DFT results

(10-1) double perovskite Ca2CrSbO6 surface, 2 O termination above O, from the bulk band edges
functional: r2SCAN+U
VBM depth below vacuum: 5.52 eV

ZnAlAsS in R3m, no. 160, Pm incorporated on the Zn sublattice (PmZn)
functional: HSE06
remark: further charges may be stable; 4f levels left out
(−1/+1) defect level above the top of the valence band: 2.23 eV
(−1/+1) defect level below the bottom of the conduction band: 0.04 eV

CuAlS2 in P-4m2, N on S's site, in the growth that favours it most
functional: r2SCAN with HSE06 band edges
remark: further charges may be stable
energy of defect formation with the Fermi level at the gap centre: 1.34 eV

(1-11) SrCo2(PO4)2 surface in P-1, no. 2, O termination above Co
functional: r2SCAN+U
lowest empty surface level below the bottom of the conduction band: 0.70 eV
mean in-plane tensile surface stress: 0.0 N/m